Calculated properties

We ran r²SCAN+U on LiFeInF6 (lithium iron indium fluoride) in P4_2nm, no. 102 and found that its maximum sphere-projected spin moment is 3.47 μB and its ΔE (lowest non-altermagnetic order minus lowest altermagnetic order) is -0.6 meV per magnetic atom. When NiRhS4 (nickel rhodium sulfide) in P2_1/c, no. 14 is calculated with r2SCAN, the maximum sphere-projected spin moment is 1.07 μB, the average spin splitting in the highest 1 eV of occupied states is 0.106 eV, the splitting between spin-up and spin-down bands averaged over the bottom 1 eV of empty states is 0.057 eV, the max. current spin polarization P_max is 23 % and the ΔE (lowest non-altermagnetic order minus lowest altermagnetic order) is 4.6 meV per magnetic atom.